formula  case  method  remark  result
the gas-phase dissociative ionization e⁻ + SnH2Br2 → SnHBr2 + H⁺ + 2 e⁻  -  B2GP-PLYP-D3(BJ)//ωB97X-D3(BJ)  not checked against measurements  thermochemical threshold at 0 K 16.46 eV
amorphous 5:1:3 indium-gallium-zinc oxide  In atom (neighbours O at 2.04, 2.11, 2.18 and 2.28 Å; H at 1.84 Å; nearest metal Zn at 3.28 Å; 1.84 Å from the defect) at an O vacancy holding one H (charge +1; as H on metal; the missing O was bonded to 2 In, 1 Ga and 1 Zn; nearest metals In at 2.0 Å, In at 2.2 Å, Zn at 2.5 Å, Ga at 2.8 Å and Zn at 3.6 Å)  r²SCAN ΔSCF  not checked against measurements; a learned potential made the glass; the structure isn't a minimum in HSE06; without the cell's charged background, about 0.2 eV higher per unit of positive charge  core-electron binding energy shift ΔCEBE of In 3d from the In mean in the defect-free film 0.07 eV
clean Cu(111) surface  one impact of a neutral 25 eV H atom, incident along the normal, on a line that passes 0.71 Å from Cu at the top and 1.90 Å from Cu at the top, slab at 0 K, depths below the host's highest atom, negative above it  r²SCAN molecular dynamics  the total energy wasn't well conserved; one trajectory, not a mean; leaves out the loss to the electrons, which may be larger  PE gain (t = 0.1 fs) -0.10 eV; PE gain (t = 1 fs) -1.08 eV; PE gain (t = 1.9 fs) -2.16 eV; PE gain (t = 2.8 fs) -0.38 eV; PE gain (t = 3.8 fs) 6.46 eV; PE gain (t = 4.8 fs) -0.84 eV
clean Ru(0001) surface  reaction Hf(NO3)4 → HfN4O12* (with its ring open) at a full inhibitor layer of acetylacetone (enol) (bound by Hacac → C5H7O2* + ½ H2; 2.5 per nm²), 1.57 nm² cell, gas at 10 Pa  transition-state theory on rev-vdW-DF2//r²SCAN+rVV10  not checked against measurements; from a constrained structure, not a true saddle; the adsorbed precursor is ionized, so this holds only at about one per cell; the inhibitors move aside, over an unknown barrier; the rate leaves out the wait in a deeper state, so may be far too fast; the top may be a constrained point on the way into the layer; with estimated vibrations  log10 of the net rate per site in s⁻¹ at 150 °C, ignoring competing reactions -2.5; log10 of the net rate per site in s⁻¹ at 250 °C, ignoring competing reactions -2.4; log10 of the net rate per site in s⁻¹ at 350 °C, ignoring competing reactions -2.3
single gas-phase pair of neutral P and Ar atoms  lowest electronic state found, the interaction energy over the bare nuclei's repulsion  scalar-relativistic r²SCAN  not checked against measurements  Coulomb screening factor for atoms 0.15 Å apart 0.373; Coulomb screening factor for atoms 0.2 Å apart 0.287; Coulomb screening factor for atoms 0.25 Å apart 0.226; Coulomb screening factor for atoms 0.3 Å apart 0.185; Coulomb screening factor for atoms 0.35 Å apart 0.157; Coulomb screening factor for atoms 0.4 Å apart 0.128
gas-phase EI fragmentation pathway POI + e⁻ → PO + I⁺ + 2e⁻  -  r²SCAN-D4//ωB97X-D3(BJ)  not checked against measurements  thermochemical threshold at 0 K 12.86 eV
gas-phase ion-pair formation e⁻ + SiCl3(OPh) → SiCl3⁻ + OPh⁺ + e⁻  -  PBE0-D3(BJ)//ωB97X-D3(BJ)  not checked against measurements  thermochemical threshold at 0 K 9.86 eV
gaseous GeN⁺  triplet, cation of: germanium mononitride  ωB97X-D3(BJ)  -  Ge–N distance 1.894 Å
periclase (MgO)  N incorporated on the O sublattice (NO), in its lowest form at each charge  HSE06  the supercell may bias an open shell's anisotropy; not checked against measurements  formation energy relative to the unstrained crystal at -1.5% hydrostatic volume strain, charge +1, Fermi energy at the valence band edge 69 meV; formation energy relative to the unstrained crystal at +1.5% hydrostatic volume strain, charge +1, Fermi energy at the valence band edge -68 meV; E_f(ε) − E_f(0) for charge state q = +1 with EF at the VBM, biaxial strain ε = -2% in the (001) plane, most favorable orientation 171 meV; E_f(ε) − E_f(0) for charge state q = +1 with EF at the VBM, biaxial strain ε = +2% in the (001) plane, most favorable orientation -109 meV; formation enthalpy change of the defect in charge state +1 with uniaxial loading along [110] to -1% strain, preferred orientation, Fermi energy at the valence-band edge 31 meV; formation enthalpy change of the defect in charge state +1 with uniaxial loading along [110] to +1% strain, preferred orientation, Fermi energy at the valence-band edge -9 meV
amorphous Al2O3 with 7.2×10¹⁴ OH/cm²  reaction Hacac → acac* + H* (by O-H scission; Hacac = acetylacetone (enol)), 1.11 nm² cell  r²SCAN+rVV10  one patch of a glass that a learned potential made; the slab has a lower form  Bader partial charge on the reacting Al atom in the transition-state structure 2.61 e; Bader partial charge on the reacting H atom in the transition-state structure 0.64 e
amorphous In-Ga-Zn oxide (In:Ga:Zn = 10:1:1)  O atom (bonded to 3 In and 1 Zn at 2.12 to 2.28 Å), defect-free, quenched sample 3  r²SCAN with semicore states  such values missed their lab check; a learned potential made the glass  ¹⁷O C_Q -1.95 MHz
gas-phase reaction Ta(NEtMe)5 → TaH(NEtMe)4 + MeN=CHMe  -  r²SCAN-D4//PBE0-D3(BJ)  not checked against measurements  reaction enthalpy at 298 K 137.6 kJ/mol
NH2/NH-terminated amorphous Si3N4 (4.3 NH2/nm², 4.3 NH/nm²)  HfI4 adsorbed, 1.16 nm² cell  ωB97M-V//r²SCAN+rVV10  not checked against measurements; includes a surface proton's move; one patch of a glass that a learned potential made; the slab has a lower form  adsorption energy for molecular (undissociated) adsorption, negative if favourable -2.55 eV
surface-bound MoO(OH) on (001)-oriented, Mo/N-terminated beta-phase Mo2N  -  optB88-vdW//rev-vdW-DF2  the same calculation in rev-vdW-DF2 missed its lab check  formation energy, ΔE_form, using solid Mo, H2O gas and H2 gas as references -2.21 eV
SiH4(ads) → SiH3(ads) + H(ads) on Mo(110) at an O precoverage of 8.0 nm⁻²  1.12 nm² cell  r²SCAN+rVV10//rev-vdW-DF2  the same calculation in rev-vdW-DF2 missed its lab check on clean surfaces' barriers; the layer rearranges into a higher form than its reference, and a lower one may exist; an adsorbed state may be short-lived; it may split as it lands; the top lies below the separated reactants or products  transition-state energy relative to the adsorbed reactant 0.02 eV
ion-pair dissociation of gaseous C(OH) into C⁺ and OH⁻ by electron impact  -  CCSD(T)//ωB97X-D3(BJ)  not checked against measurements  thermochemical threshold at 0 K 14.86 eV
process TeS(g) + e⁻ → Te(g) + S⁺(g) + 2e⁻  -  PBE0-D3(BJ)//ωB97X-D3(BJ)  not checked against measurements  thermochemical threshold at 0 K 13.81 eV
a-InGaZnO4 obtained at a quenching rate of 3 K ps⁻¹  Zn atom (bonded to 4 O; 3.48 Å from the defect) at an O vacancy holding two H (charge 0; as two H on metals; the missing O was bonded to 2 In and 1 Ga; nearest metals Ga at 1.9 Å, In at 2.0 Å, In at 2.5 Å, Zn at 3.1 Å and Ga at 3.4 Å)  r²SCAN  not checked against measurements; a learned potential made the glass; with the core hole its sign may differ  initial-state contribution to the Zn 1s binding energy shift from the average over Zn atoms in the defect-free film -0.16 eV; Zn 1s binding energy shift in the initial-state approximation, relative to the same atom without the defect -0.41 eV
formation of SiCl2N(C(CH3)(NCH(CH3)2))(CH(CH3)2)* and Cl* from SiCl3N(C(CH3)(NCH(CH3)2))(CH(CH3)2)* on the NiSi2(111) surface terminated by Si atoms  -  optB88-vdW//rev-vdW-DF2  not checked against measurements; a lower, chelated state may have been missed  reaction energy at infinite separation of the adsorbed species -1.09 eV
amorphous 1:1:4 indium-gallium-zinc oxide  O atom (neighbours Ga at 1.86 Å (which has 4 O), Zn at 2.07 Å (4 O), Zn at 2.09 Å (4 O), In at 2.19 Å (5 O); 2.15 Å from the defect) at an O vacancy (charge 0; the missing O was bonded to 1 In, 1 Ga and 1 Zn; nearest metals In at 1.9 Å, Zn at 2.0 Å, Ga at 2.0 Å, Zn at 3.2 Å and Zn at 3.3 Å)  LAK ΔSCF on r²SCAN geometries  not checked against measurements; a learned potential made the glass; it may ionize in a larger cell  core-electron binding energy shift ΔCEBE of O 1s from the O mean in the defect-free film 0.38 eV
the intermediate in the aqueous cleavage of the Si-N bond of Si(OH)3-NHSiH3 (a cluster model of silicon nitride) by H3PO4  3 further explicit waters, etchant at 1 mol/L, associative path; at this point: adduct  ωB97M-V/SMD//B3LYP-D4  -  Wiberg bond index of the Si–N bond to the leaving group 0.41; IAO partial charge of the central Si 1.85 e; intrinsic atomic orbital (IAO) charge of the departing nitrogen -0.94 e
protonolysis reaction SiH(CH3)3(g) + CH3OH(g) → Si(CH3)3(OCH3)(g) + H2(g)  -  PW6B95-D3(BJ)//ωB97X-D3(BJ)  the same calculation in ωB97M-V missed its lab check on activation energies  activation enthalpy at 298 K relative to the separated reactants on the singlet surface 140.2 kJ/mol
single titanium adatom on the hydrogen-terminated (111) surface of silicon (one hydrogen atom per top-layer atom)  including any reaction with the surface  PBEsol  the same calculation in r2SCAN+rVV10 missed its lab check; it reacts with the surface, and a lower structure may well be missing  single-atom adsorption strength relative to the gas-phase atom (higher = more strongly bound) 3.51 eV
polar Pca2₁ phase of Hf0.5Zr0.5O2 with 6.25 cat.% Y and compensating vacancies on 1.56% of O sites  clamped to the polar phase's (001) plane at +1% biaxial strain, in its own lowest orientation, one quasi-random Hf15Zr15Y2O63 cell  PBEsol  not checked against measurements  short lattice constant of the pseudocubic cell 5.025 Å; pseudocubic lattice parameter bpc, with apc ≤ bpc ≤ cpc 5.100 Å; max(apc, bpc, cpc) 5.306 Å